At the r2SCAN level, H1 Rb1 Se2 V2 in #123 shows an E(lowest non-FM order) − E(FM) of -368 meV per magnetic atom.
At the r²SCAN+U level, F6 Fe1 Rh1 in #148 shows an E(lowest non-FM order) − E(FM) of 4 meV per magnetic atom.